DFT results

crystal	system	method	remark	zero-point vibrational contribution to the activation energy out of the adsorbed precursor state [eV]	zero-point energy correction to the transition-state energy relative to the separated reactants [eV]
α-cristobalite SiO2(101) with single silanols (one OH per surface Si) at 4.9 per nm²	reaction O-Cr(acac)2* + H2O → O-Cr(OH)(acac)* + Hacac (co-reactant's ligand exchange; following O-H* + Cr(acac)3 → O-Cr(acac)2* + Hacac; the grafted Cr is bonded to one O and one OH of the surface), 1.63 nm² cell	r2SCAN+rVV10	the saddle may be that of another motion	-0.03	0.10